Simulation summary

Compound & Space group & expt. & Theory & Result \\
\hline
NiFeO3 & R3 & - & r²SCAN+U & bulk elastic modulus 188 GPa \\
Ta2NbV & P4/mmm & - & r2SCAN meta-GGA & shortest Ta–V distance 2.78 angstrom; shortest Ta–Nb distance 2.85 angstrom \\
Ce6NbO12 & R-3 & - & r²SCAN+U & shortest Nb–O distance 2.02 angstrom; shortest Ce–O distance 2.28 angstrom \\
C$_{12}$H$_{12}$Cl$_{4}$N$_{2}$O$_{4}$ & C2/c & - & r²SCAN+rVV10 & conduction-band density-of-states effective mass 17 m₀; effective density of states in the conduction band at 300 K 1.8e+21 per cm³; energy difference between the first and second conduction bands 0.00 eV; effective hole mass 5.8 m₀; DOS effective mass m*$_{DOS}$ (holes) 6.7 m₀; effective density of states in the valence band at 300 K 4.3e+20 per cm³ \\
As$_{3}$Sc$_{8}$SiTe$_{4}$ & R$\bar{3}$m & - & r2SCAN meta-GGA & avg. Bader vol. (Sc) 11.8 Å^3; avg. Bader vol. (Si) 31.5 Å^3; avg. Bader vol. (As) 31.3 Å^3; avg. Bader vol. (Te) 36.9 Å^3 \\
Zr2Co & C2/m & - & r2SCAN meta-GGA & N(E$_{F}$) 0.81 per eV per atom \\
CaZrO$_{3}$ (calcium zirconium oxide) & P4mm & CaZrO3 (Pnma): bulk modulus 154 GPa & r2SCAN meta-GGA & bulk elastic modulus 122 GPa \\
Ca$_{2}$ScGaS$_{5}$ (calcium scandium gallium sulfide) & Cmc2$_{1}$ & - & r2SCAN meta-GGA & electron effective mass along [100] 0.36 m₀; electron effective mass along c 0.68 m₀; b-axis electron effective mass 2.5 m₀ \\
intermetallic Ca$_{3}$AuAl$_{3}$Sn$_{2}$ & P$\bar{6}$2m & - & r2SCAN meta-GGA & N(E$_{F}$) 0.17 per eV per atom \\
Fr$_{2}$NiBr$_{5}$ (francium nickel bromide) & I4mm & - & r²SCAN+U+rVV10 & electron band mass 2.60 m₀ \\
Ba$_{5}$BrO$_{15}$Re$_{3}$ & P6$_{3}$cm & - & HSE06 hybrid DFT & computed smallest direct band-gap energy E$_{g}$,dir 4.05 eV; computed band gap with SOC 3.95 eV; computed minimum direct band gap with spin-orbit coupling 3.95 eV \\
C$_{6}$H$_{7}$NO$_{5}$ & P$\bar{1}$ & - & HSE06 hybrid DFT & computed band gap 4.23 eV \\
intermetallic Sr$_{2}$MgNi$_{4}$Sn$_{3}$ & P$\bar{4}$m2 & - & r2SCAN meta-GGA & unscreened intraband plasma energy 4.05 eV; smallest principal Drude plasma energy ħω_p 3.38 eV; position of the lowest plasmon resonance 12.51 eV; plasmonic figure of merit −ε′/ε″ at 633 nm 0.46; total solar absorptance of an opaque surface 39 %; daylight transmittance of a 10 nm film 39 % \\
ZnBeTe$_{2}$ (zinc beryllium telluride) & Cm & - & r²SCAN+rVV10 & electron band mass 0.41 m₀ \\
intermetallic Hf$_{2}$CrNi$_{9}$ & P4/mmm & - & r2SCAN meta-GGA & formation energy -0.29 eV/atom \\
CsLiSrBr$_{4}$ (cesium lithium strontium bromide) & P2$_{1}$/m & - & r²SCAN+rVV10 & conduction-band density-of-states effective mass 0.37 m₀; effective density of states in the conduction band at 300 K 5.7e+18 per cm³; energy difference between the first and second conduction bands 0.92 eV; effective hole mass 1.4 m₀; DOS effective mass m*$_{DOS}$ (holes) 2.9 m₀; effective density of states in the valence band at 300 K 1.2e+20 per cm³ \\
intermetallic Ga$_{2}$AlSn & R$\bar{3}$m & - & r2SCAN meta-GGA & formation energy 0.13 eV/atom \\
Ge$_{2}$O$_{7}$Sr$_{3}$ & I4/mmm & - & r²SCAN shifted to the HSE06 gap & photon energy hν at the 1 per micron onset of direct absorption 3.96 eV; computed absorption onset energy minus bandgap 0.58 eV; photon energy hν at the 10 per micron onset of direct absorption 6.38 eV; direct contribution to the absorption coefficient at 589 nm 0.00 per μm; ideal PCE at 0.5 μm absorber thickness (direct transitions only) 0.0 % \\
Ge$_{3}$PSc$_{8}$Se$_{4}$ & R$\bar{3}$m & - & r2SCAN meta-GGA & 11 component of the elastic stiffness tensor in Voigt notation 154 GPa; 12 component of the elastic stiffness tensor in Voigt notation 44.9 GPa; 13 component of the elastic stiffness tensor in Voigt notation 51.8 GPa; 33 component of the elastic stiffness tensor in Voigt notation 147 GPa; 44 component of the elastic stiffness tensor in Voigt notation 66.2 GPa; 14 component of the elastic stiffness tensor in Voigt notation -14.0 GPa \\
SrAl$_{2}$O$_{4}$ (strontium aluminum oxide) & P6$_{1}$22 & - & r2SCAN meta-GGA & splitting of the top two valence bands 0.00 eV \\
intermetallic NdHg$_{2}$ & P6/mmm & - & r2SCAN meta-GGA & wavelength at the reflectance minimum 470 nm; R at the reflectance dip 47 % \\
AuO$_{3}$Sb & C2/m & - & r2SCAN meta-GGA & average volume per atom 15.5 Å³ per atom \\
RbPbMoF$_{6}$ (rubidium lead molybdenum fluoride) & Imma & - & r²SCAN+U & occupation n_4d per Mo atom 3.9; barycentre of the filled part of the Mo 4d band referenced to the valence band edge E$_{v}$ -2.66 eV; occupation n_2p per F atom 5.6; barycentre of the filled part of the F 2p band referenced to the valence band edge E$_{v}$ -4.20 eV \\
HfZrTi$_{2}$N$_{4}$ (hafnium zirconium titanium nitride) & P2/m & - & r2SCAN meta-GGA & Bader partial charge averaged over Hf sites 2.11 e; Bader partial charge averaged over Zr sites 1.99 e; Bader partial charge averaged over Ti sites 1.79 e; Bader partial charge averaged over N sites -1.92 e \\